First-principles data

clean (111) surface of rhodium, surface Rh atom (bonded to 9 Rh, and to Cl of the adsorbate; level with the adsorbate-free surface's top heavy atom; one of 5 alike) beside reacted SiCl4 (split into Cl3Si (on Rh) and Cl (on Rh)), coverage 1.01 per nm² by r2SCAN ΔSCF on r2SCAN+rVV10 geometries (remark: its lab check passed, but had no case like this; other products may be lower) → Rh 3d5/2 BE (vs. E_F, one-point calibration to experiment) 306.87 eV, ΔBE(Rh 3d5/2) vs. the substrate peak -0.35 eV, initial-state term of ΔE_B(Rh 3d5/2) relative to the substrate line -0.41 eV, Rh 3d5/2 final-state shift vs. the substrate line 0.06 eV